Simulation summary

Within hybrid DFT (HSE06), C38-type MnAlGe (ε_[001] = +2%, uniaxial) (remark: doubtful) is found to have a total energy per atom referenced to zero strain of 3.459 meV per atom and a uniaxial stress (+ tensile, − compressive) of 3.330 GPa. Be2C3 (space group Pnnm, orthorhombic) (ε_[010] = +3.6%, uniaxial) was studied in DFT-LDA, where its total energy per atom referenced to zero strain equals 6.555 meV per atom and its uniaxial stress (+ tensile, − compressive) equals 7.296 GPa. Sc4La3BiO12 (space group P1) (-1% biaxial strain in the (001) plane) was studied in PET-MAD-S 1.6 (machine-learned potential), where its total energy per atom referenced to zero strain equals 1.807 meV per atom and its mean in-plane stress σ∥ (positive = tensile) equals -2.309 GPa. Sr3SSe2 (space group P-3m1) (+1% uniaxial strain along [1-100]) was studied in LAK, where its total energy per atom referenced to zero strain equals 0.576 meV per atom and its uniaxial stress (+ tensile, − compressive) equals 0.715 GPa. Within SevenNet-0 (machine-learned potential), Cu2AlBS4 (space group I-4, tetragonal) (ε_biax = +0.8% in the (001) plane) is found to have a total energy per atom referenced to zero strain of 0.699 meV per atom and a mean in-plane stress σ∥ (positive = tensile) of 0.847 GPa. Within DFT (PBEsol), FrBe2BO3F2 (space group R32, rhombohedral) (ε_biax = -2% in the (0001) plane) is found to have a total energy per atom referenced to zero strain of 7.871 meV per atom and a mean in-plane stress σ∥ (positive = tensile) of -4.598 GPa. Within AM05, BaCa4Cd (space group P4/mmm) (-3% biaxial strain in the (001) plane) (remark: doubtful) is found to have a total energy per atom referenced to zero strain of 5.911 meV per atom. Within PET-OMAD-S (machine-learned potential), BaNiSn3 (space group I4mm, tetragonal) (+2% (001) biaxial strain, out-of-plane dimension fixed) is found to have a total energy per atom referenced to zero strain of 8.126 meV per atom and a mean in-plane stress σ∥ (positive = tensile) of 2.483 GPa. Zr3SiSe (space group Cmcm, orthorhombic) (ε_biax = +0.8% in the (001) plane) was studied in MACE-MPA-0 (machine-learned potential), where its total energy per atom referenced to zero strain equals 1.122 meV per atom and its mean in-plane stress σ∥ (positive = tensile) equals 1.076 GPa. In3AlAs2Sb2 (space group P3m1, trigonal) (ε_[0001] = -1%, uniaxial) was studied in GAM, where its total energy per atom referenced to zero strain equals 0.850 meV per atom and its uniaxial stress (+ tensile, − compressive) equals -0.789 GPa. Mg2Zn2S3Te (space group Amm2, orthorhombic) (ε_[010] = -2.4%, uniaxial) was studied in MACE-MPA-0 (machine-learned potential), where its total energy per atom referenced to zero strain equals 2.608 meV per atom and its uniaxial stress (+ tensile, − compressive) equals -1.480 GPa. Within DFT-LDA, Cd2GeSe4 (space group I-42m, tetragonal) (ε_biax = +1.6% in the (001) plane) is found to have a total energy per atom referenced to zero strain of 0.981 meV per atom and a mean in-plane stress σ∥ (positive = tensile) of 0.415 GPa.